DFT results

titanium tungsten silicide (TiWSi₄) [Amm2] | MACE-MPA-0 (machine-learned potential) (remark: doubtful: it relaxed to a cell whose proportions differ from the given one's by over 8%) | B0: 141 GPa
alpha-Ta | SCAN | B0: 210 GPa; vs lab value: bulk modulus 191 GPa (bcc)
HfWZr2Si4 [Pm] | PET-OMat-S (machine-learned potential) | B0: 159 GPa
TaNbSi2 [Immm] | PET-OMat-S (machine-learned potential) | B0: 165 GPa
cadmium zinc sulfide (CdZnS₂) [I4̄2d] | PBE | B0: 61 GPa
Ba₄TlCdSn₂ intermetallic [R3̄m] | SevenNet-0 (machine-learned potential) | B0: 20 GPa
thallium sodium silver selenide (Tl₂Na₃Ag₃Se₄) [Cm] | MACE-MPA-0 (machine-learned potential) | B0: 18 GPa
tantalum niobium germanide (Ta₂NbGe₃) [P3̄m1] | PET-OMat-S (machine-learned potential) | B0: 141 GPa
Fe₂Co₃Pt₃ intermetallic [P4̄m2] | EAM (force field) | B0: 203 GPa
Re2SSe2Te [P3m1] | PBE+D3(BJ) | B0: 51 GPa
TlAu7O4 [C2/m] | SevenNet-l3i5 (machine-learned potential) | B0: 57 GPa
MoZn₃ intermetallic [Pm3̄m] | PBE | B0: 138 GPa